{"compound": "Pt2Cu3Al3", "space_group": "P-6m2, No. 187", "method": "GGA-PBE", "formation energy [eV per atom]": -0.47}
{"compound": "TaNb4P5", "space_group": "P-6m2", "method": "PET-OMAD-S (machine-learned potential)", "formation energy [eV per atom]": -1.08}
{"compound": "CdHgSe2", "space_group": "P4/mmm, No. 123", "system": "input structure: Amm2 (No. 38)", "method": "LAK", "remark": "doubtful: it includes the strain energy of another functional's geometry", "formation energy [eV per atom]": -0.23}
{"compound": "Sr2ZrSnO6", "space_group": "Amm2, No. 38", "method": "GGA-PBEsol", "formation energy [eV per atom]": -2.83}
{"compound": "Sn2PbSi", "space_group": "R3m, No. 160", "method": "r²SCAN", "formation energy [eV per atom]": 0.20}
{"compound": "NaLaSn2O6", "space_group": "I-42m", "method": "MACE-MPA-0 (machine-learned potential)", "formation energy [eV per atom]": -2.25}
{"compound": "ZnIn2GeO6", "space_group": "P-6m2, No. 187", "method": "GGA-PBEsol", "formation energy [eV per atom]": -1.52}
{"compound": "Cd3ZnSe4", "space_group": "P3m1, No. 156", "method": "rev-vdW-DF2", "formation energy [eV per atom]": -0.60}
{"compound": "NbMnCoAl", "space_group": "F-43m, No. 216", "method": "WC", "formation energy [eV per atom]": -0.34}
{"compound": "quartz (SiO2)", "space_group": "P3221, No. 154", "method": "DFT-LDA", "remark": "doubtful: it includes the strain energy of another functional's geometry", "formation energy [eV per atom]": -3.04, "experiment": "formation enthalpy -910.94 kJ/mol (alpha, 298 K)"}
{"compound": "Ba2Zr2Pd3O8", "space_group": "I4/mmm", "method": "GGA-PBE", "remark": "doubtful: it includes the strain energy of another functional's geometry", "formation energy [eV per atom]": -1.59}
{"compound": "InGaO3", "space_group": "R32, No. 155", "method": "GGA-PBEsol", "formation energy [eV per atom]": -1.77}
{"compound": "FeTaO2Se2", "space_group": "P2/m", "method": "GGA-PBEsol", "formation energy [eV per atom]": -1.22}
{"compound": "GeSiN2", "space_group": "P3m1", "method": "r²SCAN", "remark": "doubtful: it includes the strain energy of another functional's geometry", "formation energy [eV per atom]": -0.54}
{"compound": "Ni6SbTe2", "space_group": "I4mm, No. 107", "method": "DFT-LDA", "remark": "doubtful", "formation energy [eV per atom]": -0.15}
{"compound": "Sn2Si3Ge5", "space_group": "I-4m2", "method": "PET-MAD-S 1.6 (machine-learned potential)", "formation energy [eV per atom]": 0.06}